Simulation summary

We ran DFT-r2SCAN on an O atom (bonded to 1 Ti at 1.95 Å and 2 Hf at 2.13 to 2.17 Å; 1.6 Å from the defect's centre; 1.9 Å into the monoclinic HfO2(010) from the electrode's outer plane) at an O vacancy (2.1 Å into the monoclinic HfO2(010) from the electrode's outer plane) in a stack of metal-insulator-metal stack of monoclinic (010) HfO2 with (001) TiN electrodes and an additional oxygen dose of 7.5 × 10¹⁴ atoms/cm² (remark: one small model of the interface; includes a wider rearrangement of the stack) and found that its ground-state Bader charge of O is -1.32 e and its electron gain on the core-hole atom in bands within about 1 eV of the Fermi level is 0.00.
When a vacancy of O next to a vacancy of Sr in tetragonal SrTiO3 in I4/mcm (charge 0, on the O site with 2 Ti at 1.96 Å and 4 Sr at 2.67 to 2.85 Å) is calculated with DFT-r2SCAN, the mean Bader charge on 2 O atoms at 2.4 Å from the defect centre is -1.27 e, the mean Bader charge on 2 O atoms at 2.5 Å from the defect centre is -1.27 e, the mean Bader charge on 2 Ti atoms at 2.6 Å from the defect centre is 2.20 e, the Bader effective charge of an individual Sr atom at a distance of 3.1 Å from the defect center is 1.62 e, the Bader effective charge of an individual O atom at a distance of 3.2 Å from the defect center is -1.25 e and the Bader effective charge of an individual O atom at a distance of 3.4 Å from the defect center is -1.32 e.
We ran DFT-r2SCAN on an interstitial H atom neighboring an Al dopant on a Hf site in baddeleyite-type HfO2 (charge 0, atom: O with 3 Hf at 2.05 to 2.11 Å, 2.9 Å from the defect) and found that its ground-state Bader charge of O is -1.30 e and its change in O Bader charge relative to the perfect crystal is 0.05 e.
When an O atom (in C6H15O3Si; bonded to C and Si; one of 2 alike) of reacted Si(OEt)4 (split into C6H15O3Si (on Mo and O) and C2H5O (on Mo)) on Mo(110)-(2×1)-O (θ = 1/2, 3-fold hollow sites) (surface concentration Γ = 0.89 nm⁻²) is calculated with r2SCAN on r2SCAN+rVV10 geometries (remark: other products may be lower; the hole is probably overscreened in this small cell), the atoms-in-molecules (AIM) charge on O with the core vacancy present and its charge counted is -0.79 e and the adsorbate Bader electron gain in the core-hole state (overstates charge transfer) is 0.31.
When the O vacancy neighboring a Si dopant on an Al site in alpha-Al2O3 (charge -1, atom: O with 1 Si at 1.84 Å and 3 Al at 1.86 to 2.14 Å, 1.8 Å from the defect) is calculated with DFT-r2SCAN, the ground-state Bader charge of O is -1.68 e and the change in O Bader charge relative to the perfect crystal is -0.01 e.
When a surface O atom (bonded to Zn and Ga, and to Al of the adsorbate; 0.4 Å below the adsorbate-free surface's top heavy atom) beside intact adsorbed AlMe2(OiPr) on amorphous InGaZnO4 with 6.9 OH groups/nm² (surface concentration Γ = 0.86 nm⁻²) is calculated with r2SCAN on r2SCAN+rVV10 geometries (remark: one small patch, and a learned potential made the glass; the surface is metastable, as it has a lower form; a bond of the surface opens), the ground-state Bader charge of O is -1.42 e and the atoms-in-molecules (AIM) charge on O with the core vacancy present and its charge counted is -0.85 e.
When an O atom (bonded to 3 Co of the surface; one of 2 alike) of reacted O2 (split into 2 × O (on Co)) on clean Co(0001) surface (surface concentration Γ = 1.19 nm⁻²) is calculated with r2SCAN on r2SCAN+rVV10 geometries (remark: other products may be lower), the ground-state Bader charge of O is -0.96 e, the atoms-in-molecules (AIM) charge on O with the core vacancy present and its charge counted is -0.70 e, the m_spin at the O site (ground state) is 0.20 Bohr magnetons, the local spin moment of O in the presence of the core hole is 0.10 Bohr magnetons and the adsorbate Bader electron gain in the core-hole state (overstates charge transfer) is 0.75.
When an interstitial H atom neighboring a Ge dopant on a Si site in quartz (SiO2) in P3221, #154 (net charge -1 e) is calculated with DFT-r2SCAN, the Bader effective charge of an individual O atom at a distance of 1.3 Å from the defect center is -1.51 e, the Bader effective charge of an individual O atom at a distance of 1.7 Å from the defect center is -1.49 e, the Bader effective charge of an individual O atom at a distance of 1.8 Å from the defect center is -1.48 e, the Bader effective charge of an individual O atom at a distance of 2.1 Å from the defect center is -1.51 e, the Bader effective charge of an individual Si atom at a distance of 2.9 Å from the defect center is 3.25 e and the mean Bader charge on 2 Si atoms at 3.2 Å from the defect centre is 3.24 e.
We ran r2SCAN on r2SCAN+rVV10 geometries on an O atom (in C5H9O2; bonded to H and C; donating an H bond to O) of reacted acetylacetone (enol) (turned into C5H9O2 (with H from the slab, on Si)) on H-capped Si(111) with H bonded 1:1 to the top-layer Si atoms (surface concentration Γ = 0.87 nm⁻²) (remark: other products may be lower) and found that its ground-state Bader charge of O is -1.23 e, its atoms-in-molecules (AIM) charge on O with the core vacancy present and its charge counted is -0.75 e and its adsorbate Bader electron gain in the core-hole state (overstates charge transfer) is 0.11.
We ran r2SCAN on r2SCAN+rVV10 geometries on an O atom (bonded to C and Al; accepting 2 H bonds from N) of intact adsorbed AlMe2(OiPr) on amorphous Si3N4 with 4.3 NH2 and 4.3 NH per nm² (coverage 0.86 per nm²) (remark: one small patch, and a learned potential made the glass; the surface is metastable, as it has a lower form) and found that its ground-state Bader charge of O is -1.38 e, its atoms-in-molecules (AIM) charge on O with the core vacancy present and its charge counted is -0.79 e and its adsorbate Bader electron gain in the core-hole state (overstates charge transfer) is 0.11.
When an O atom (in MoO2; bonded to Mo) of the adsorbed product of the step MoO2Cl* → MoO2* + Cl* (earlier: MoO2Cl2 dissociates at its bond to Cl) on clean Ir(111) surface (surface concentration Γ = 0.98 nm⁻²) is calculated with r2SCAN on r2SCAN+rVV10 geometries (remark: the product may have lower forms), the ground-state Bader charge of O is -0.84 e, the atoms-in-molecules (AIM) charge on O with the core vacancy present and its charge counted is -0.60 e and the adsorbate Bader electron gain in the core-hole state (overstates charge transfer) is 0.92.
When a La dopant on a Zr site in ordered Hf0.5Zr0.5O2 in Pc, #7 (polar o-phase, (001) planes stacked Hf/Zr/Hf/Zr, q = -1) is calculated with DFT-r2SCAN, the Bader effective charge of an individual O atom at a distance of 2.2 Å from the defect center is -1.31 e, the Bader effective charge of an individual O atom at a distance of 2.3 Å from the defect center is -1.33 e, the mean Bader charge on 4 O atoms at 2.4 Å from the defect centre is -1.32 e, the Bader effective charge of an individual O atom at a distance of 2.5 Å from the defect center is -1.33 e, the Bader effective charge of an individual O atom at a distance of 3.0 Å from the defect center is -1.34 e and the Bader effective charge of an individual O atom at a distance of 3.5 Å from the defect center is -1.33 e.
When an O atom (bonded to 3 Ti at 2.10 to 2.40 Å and 2 Zr at 2.17 to 2.32 Å; 2.9 Å from the defect's centre; 1.5 Å outside the electrode's outer plane that the polarization points away from) at F on O's site (1.3 Å outside the electrode's outer plane that the polarization points away from) in a stack of orthorhombic Hf0.5Zr0.5O2 sandwiched between two TiN(111) electrodes with 5.6 extra O/nm² is calculated with DFT-r2SCAN (remark: one small model of the interface; the oxide has a head-to-head domain wall), the ground-state Bader charge of O is -1.41 e.
When an interstitial Li atom in beta-Ga2O3 (charge +1, atom: O with 1 Li at 1.75 Å and 3 Ga at 1.89 to 1.99 Å, 1.8 Å from the defect) is calculated with DFT-r2SCAN, the ground-state Bader charge of O is -1.35 e and the change in O Bader charge relative to the perfect crystal is -0.05 e.
We ran DFT-r2SCAN on vanadium (V, which isn't a vacancy) on Sn's site in rutile SnO2 in P42/mnm (charge +1) and found that its mean Bader charge on 6 O atoms at 1.9 Å from the defect centre is -1.17 e, its mean Bader charge on 2 Sn atoms at 3.2 Å from the defect centre is 2.56 e, its mean Bader charge on 3 O atoms at 3.6 Å from the defect centre is -1.27 e, its Bader effective charge of an individual O atom at a distance of 3.7 Å from the defect center is -1.27 e and its mean Bader charge on 3 Sn atoms at 3.7 Å from the defect centre is 2.57 e.
When an O atom (bonded to C, and to Ti of the surface) of intact adsorbed CO on bare C54-TiSi2(001) (coverage 0.64 per nm²) is calculated with r2SCAN on r2SCAN+rVV10 geometries (remark: the thin slab distorts; the surface is metastable, as it has a lower form), the ground-state Bader charge of O is -1.15 e, the atoms-in-molecules (AIM) charge on O with the core vacancy present and its charge counted is -0.75 e and the adsorbate Bader electron gain in the core-hole state (overstates charge transfer) is 0.80.
We ran DFT-r2SCAN on a vacancy of Ge in α-quartz GeO2 in P3121 (charge 0, atom: O with 2 Ge at 1.72 to 1.73 Å, 2.5 Å from the defect) and found that its ground-state Bader charge of O is -1.28 e and its change in O Bader charge relative to the perfect crystal is -0.02 e.
When an O atom (bonded to H and O, and to Al of the surface) of intact adsorbed H2O2 on bare AlN (10-10) substrate (surface concentration Γ = 1.08 nm⁻²) is calculated with r2SCAN on r2SCAN+rVV10 geometries (remark: at best metastable, as a reacted form is lower; less sure, as electrons probably drifted into a level that the hole pulls down), the atoms-in-molecules (AIM) charge on O with the core vacancy present and its charge counted is -0.61 e and the adsorbate Bader electron gain in the core-hole state (overstates charge transfer) is 0.46.
When Cu on Zn's site next to In on Zn's site in wurtzite ZnO in P63mc (charge 0, atom: O with 2 Zn at 1.96 Å, 1 In at 2.03 Å and 1 Cu at 2.24 Å, 2.0 Å from the defect) is calculated with DFT-r2SCAN, the ground-state Bader charge of O is -1.24 e and the change in O Bader charge relative to the perfect crystal is 0.03 e.
When an O atom (bonded to H and C) of intact adsorbed acetic acid on bare MgO (100) substrate (surface concentration Γ = 0.71 nm⁻²) is calculated with r2SCAN on r2SCAN+rVV10 geometries (remark: at best metastable, as a reacted form is lower; less sure, as electrons probably drifted into a level that the hole pulls down), the atoms-in-molecules (AIM) charge on O with the core vacancy present and its charge counted is -0.86 e and the adsorbate Bader electron gain in the core-hole state (overstates charge transfer) is 0.21.
We ran r2SCAN on r2SCAN+rVV10 geometries on an O atom (in O3Ru; bonded to Ru, and to 2 Ru of the surface) of the adsorbed product of the step RuO4 → RuO3* + O* on clean Ru(0001) surface (surface concentration Γ = 0.99 nm⁻²) (remark: the product may have lower forms) and found that its ground-state Bader charge of O is -0.83 e, its atoms-in-molecules (AIM) charge on O with the core vacancy present and its charge counted is -0.64 e and its adsorbate Bader electron gain in the core-hole state (overstates charge transfer) is 0.87.
We ran DFT-r2SCAN on O solute atom at an N lattice site near the I2 SF on (0001) of InN in P63mc, #186 (net charge +1 e) and found that its Bader charge of O at the site nearest the fault plane is -1.30 e, its nearest-neighbour distance of O at the site closest to the fault plane is 2.235 Å, its net atomic charge of O from Bader analysis, far from the fault is -1.31 e and its nearest-neighbor distance of O far from the fault is 2.233 Å.